Simulation summary

formula & space group & system & method & remark & result \\
\hline
TiMo3Ge7Si & Pm, #6 & - & PBEsol & - & near-Fermi-level density of states (DOS, window half-width ≈ 0.4 eV) 0.419 states/eV per atom \\
Pt5SSe5Te4 & P3m1 & Br substituting for Se (site 2 of 5), 1 in 15 & HSE06+D3(BJ) & - & near-Fermi-level density of states (DOS, window half-width ≈ 0.4 eV) 0.265 states/eV per atom \\
ZrTi2N3 & P-3m1 & neutral N vacancy (site 2 of 4), 48-atom cell & HSE12 & - & near-Fermi-level density of states (DOS, window half-width ≈ 0.4 eV) 0.291 states/eV per atom \\
MgRh4Zn2Ge & P4/mmm & Ga substituting for Zn (site 2 of 2), 1 in 8 & PBEsol & - & near-Fermi-level density of states (DOS, window half-width ≈ 0.4 eV) 0.300 states/eV per atom \\
RhAg8 & I4/mmm, #139 & - & vdW-DF3-opt1 & - & near-Fermi-level density of states (DOS, window half-width ≈ 0.4 eV) 0.470 states/eV per atom \\
CaCo6Sb4 & P-6m2, #187 & - & HSE06 & - & near-Fermi-level density of states (DOS, window half-width ≈ 0.4 eV) 0.255 states/eV per atom; spin polarization near the Fermi level 9.97 %; largest single-site spin moment (m_max) 1.698 μB \\
ScHfN2 & P63/mmc, #194 & neutral nitrogen monovacancy (VN), 32 atoms per supercell & HSE06 & - & near-Fermi-level density of states (DOS, window half-width ≈ 0.4 eV) 0.237 states/eV per atom \\
anti-CdI2-type Ti2O & P-3m1 & Al substituting for Ti, 1 in 18 & HSE06 & - & near-Fermi-level density of states (DOS, window half-width ≈ 0.4 eV) 0.227 states/eV per atom \\
La2Zn4GaAl3 & P-4m2 & - & BLYP & - & near-Fermi-level density of states (DOS, window half-width ≈ 0.4 eV) 0.332 states/eV per atom \\
Ta3W2Mo2 & Fmmm, #69 & - & HISS & - & near-Fermi-level density of states (DOS, window half-width ≈ 0.4 eV) 0.529 states/eV per atom \\
2Ha-TaSe2 & - & calcium on the tantalum site (CaTa), substituted fraction x = 1/8 & HSE06+D3(BJ) & - & near-Fermi-level density of states (DOS, window half-width ≈ 0.4 eV) 0.433 states/eV per atom \\
Ba5Ga5Si & P-6m2, #187 & tin on the silicon site (SnSi), substituted fraction x = 1/4 & PBEsol & doubtful & near-Fermi-level density of states (DOS, window half-width ≈ 0.4 eV) 0.418 states/eV per atom \\